crystal, case, functional, remark, result
amorphous indium gallium oxide with an atomic In:Ga ratio of 1:1, "O atom (neighbours Ga at 1.87 Å (which has 4 O), In at 2.00 Å (4 O), In at 2.25 Å (5 O); 2.16 Å from the defect) at an O vacancy (charge +2; the missing O was bonded to 3 In and 1 Ga; nearest metals In at 2.3 Å, Ga at 2.4 Å, In at 2.6 Å, In at 2.8 Å and In at 3.8 Å), 1 eV broadening applied, energy calibrant: measured ZnO peak", r2SCAN with a full core hole, such values missed their lab check; a learned potential made the glass, location of the 5th of 5 maxima in the O K-edge absorption cross-section 546.4 eV
amorphous In-Ga-Zn oxide (In:Ga:Zn = 1:1:2), "O atom (neighbours Zn at 1.90 Å (which has 4 O), Zn at 2.04 Å (4 O), In at 2.14 Å (5 O), In at 2.39 Å (6 O)), defect-free, quenched sample 8, 1 eV broadening, energy scale calibrated to ZnO's measured peak", r2SCAN with half a core hole, such values missed their lab check; a learned potential made the glass, location of the 5th of 5 maxima in the O K-edge absorption cross-section 541.4 eV
a-InGaZnO (In:Ga:Zn = 2:1:1), "O atom (neighbours Ga at 1.85 Å (which has 4 O), Zn at 1.91 Å (4 O), In at 2.23 Å (5 O), In at 2.24 Å (6 O); 3.13 Å from the defect) at an O vacancy (charge +2; the missing O was bonded to 1 In and 2 Ga; nearest metals Ga at 1.7 Å, Ga at 2.2 Å, In at 2.3 Å, Zn at 3.1 Å and In at 3.3 Å), 1 eV broadening applied, energy calibrant: measured ZnO peak", LAK with a full core hole on r2SCAN geometries, such values missed their lab check; a learned potential made the glass; includes a lasting rearrangement of the glass, location of the 5th of 5 maxima in the O K-edge absorption cross-section 546.5 eV
amorphous gallium zinc oxide with an atomic Ga:Zn ratio of 1:2, "O atom (neighbours Ga at 1.83 Å (which has 4 O), Zn at 1.91 Å (4 O), Zn at 1.91 Å (4 O)), quench 7, defect-free, rearranged to lower energy, 1 eV broadening, energies calibrated to expt. ZnO peak", r2SCAN with a full core hole, such values missed their lab check; a learned potential made the glass, location of the 5th of 5 maxima in the O K-edge absorption cross-section 545.9 eV
amorphous indium zinc oxide with an atomic In:Zn ratio of 2:1, "O atom (neighbours Zn at 2.04 Å (which has 5 O), In at 2.08 Å (5 O), In at 2.14 Å (6 O), Zn at 2.22 Å (5 O)), non-defective cell, melt-quench realization 1, spectrum broadened by 1 eV, photon energies calibrated using the experimental ZnO peak", LAK with a full core hole on r2SCAN geometries, such values missed their lab check; a learned potential made the glass, location of the 5th of 5 maxima in the O K-edge absorption cross-section 544.5 eV
amorphous In2O3, "O atom (neighbours In at 2.00 Å (which has 4 O), In at 2.13 Å (6 O), In at 2.14 Å (6 O); 2.74 Å from the defect) at an O vacancy (charge +2; the missing O was bonded to 4 In; nearest metals In at 2.3 Å, In at 2.5 Å, In at 2.5 Å, In at 2.7 Å and In at 3.7 Å), 1 eV broadening, energy scale calibrated to ZnO's measured peak", r2SCAN with half a core hole, such values missed their lab check; a learned potential made the glass, location of the 5th of 6 maxima in the O K-edge absorption cross-section 544.2 eV; location of the 6th of 6 maxima in the O K-edge absorption cross-section 546.3 eV
amorphous indium gallium oxide with an atomic In:Ga ratio of 3:1, "O atom (neighbours In at 2.19 Å (which has 6 O), In at 2.23 Å (6 O), In at 2.29 Å (6 O), In at 2.36 Å (6 O)), non-defective cell, melt-quench realization 6, spectrum broadened by 1 eV, photon energies calibrated using the experimental ZnO peak", r2SCAN with half a core hole, such values missed their lab check; a learned potential made the glass, location of the 5th of 5 maxima in the O K-edge absorption cross-section 544.7 eV